## Br2 Cl1 In2 K1(110) surface (space group No. 139), film thickness 12.9 Å
optB86b-vdW results
E_vac − E_VBM: 4.86 eV